DFT results

Calculations on anatase titanium dioxide (strained +1.5% in shear between [001] and [110]) with SCAN yield a calculated minimum vertical band gap of 2.940 eV. As measured, unstrained TiO2 (anatase, I41/amd) has a smallest direct gap of 3.5 eV.
With HSE, we obtain for PbTaNbV2O11 (R3m) (ε_biax = -2% in the (0001) plane) a calculated minimum vertical band gap of 3.837 eV.
With revM06, we obtain for K2InAsI6 (R3) a calculated minimum vertical band gap of 2.248 eV.
With r²SCAN, we obtain for Rb2K2Cd2SnSi (Amm2) a calculated minimum vertical band gap of 0.502 eV.
With r²SCAN, we obtain for Rb2PbCd2Se4 (C2/m) (external pressure of 4 GPa) a calculated minimum vertical band gap of 2.200 eV.
With HSE06+D3, we obtain for C5H8Te3 (C2/c) a calculated minimum vertical band gap of 1.655 eV and a reciprocal of the direction-averaged inverse hole effective mass of 1.536 m_e.
With HSE, we obtain for Ca2LaNaSe4 (Cmmm) (lattice fixed to that of Ca2LaAgSe4) a calculated minimum vertical band gap of 2.820 eV and a reciprocal of the direction-averaged inverse hole effective mass of 0.615 m_e.
Calculations on C8H9NTe (P-1) with GGA-PBEsol yield a calculated minimum vertical band gap of 1.623 eV.
Calculations on C2H3AuClN (P21/m) (at 1 GPa) with evGW0@r2SCAN yield a calculated minimum vertical band gap of 5.938 eV.
Calculations on germanium ditelluride (GeTe2) (P4_12_12) with PBEsol0 yield a calculated minimum vertical band gap of 2.362 eV.
Calculations on C4Cl3CoO4Si (R3) (uniaxial strain ∥ [11-20]: +0.75%) with HSE06+D3 yield a calculated minimum vertical band gap of 5.438 eV, an elastic strain energy of -0.004 meV atom⁻¹ and a σ (uniaxial, tension positive) of 0.052 GPa.
With HSE06+D3, we obtain for AsS (C2/c) (at 3 GPa) a calculated minimum vertical band gap of 2.138 eV.
Calculations on Ag2MgC2O6 (R-3) with HSE06@PBE yield a calculated minimum vertical band gap of 3.512 eV.
With GGA-PBEsol, we obtain for post-aragonite CaCO3 (Pmmn) (at 8 GPa) a calculated minimum vertical band gap of 4.405 eV.
Calculations on SnCd3S4 (Pm) with B3LYP yield a calculated minimum vertical band gap of 2.647 eV and a median energy of optical excitations of 6.145 eV.
Calculations on Pb3P2Se6 (P-3) (ε = +2% along [1-100], all other strain components zero) with r²SCAN yield a calculated minimum vertical band gap of 1.518 eV.
Calculations on C20F18N4 (P-1) with DD-RSH-CAM yield a calculated minimum vertical band gap of 4.945 eV.
With HSE06+D3, we obtain for CBrAs (R3m) a calculated minimum vertical band gap of 4.118 eV and a reciprocal of the direction-averaged inverse hole effective mass of 1.332 m_e.
Calculations on TiSHBr (R3m) with DSH yield a calculated minimum vertical band gap of 2.503 eV and a median energy of optical excitations of 5.424 eV.
With HSE12, we obtain for CaPtO3 (Cmcm) a calculated minimum vertical band gap of 3.676 eV.
Calculations on pyrite-type zinc peroxide (ε = +3% along [111], all other strain components zero) with DFT-LDA yield a calculated minimum vertical band gap of 2.392 eV.
Calculations on Pb7Se3Te4 (R-3m) (+0.8% uniaxial strain along [0001]) with HSE yield a calculated minimum vertical band gap of 1.041 eV.
Calculations on NaGaCl3Br (Cm) (-3.6% uniaxial strain along [010], other dimensions held) with evGW0@r2SCAN yield a calculated minimum vertical band gap of 7.359 eV.
Calculations on Cd2PbS3 (P-3m1) (on the lattice of Mg2PbS3) with DFT-LDA yield a calculated minimum vertical band gap of 1.159 eV.